Computed values

Within r2SCAN-L, Ga1 Mo2 Ti1 in P4/mmm is found to have an E_form of -0.18 eV atom⁻¹.
Ag1 Al1 Y1 in P-6m2 was studied in rSCAN (remark: doubtful: it includes the strain energy of another functional's geometry), where its E_form equals -0.47 eV atom⁻¹.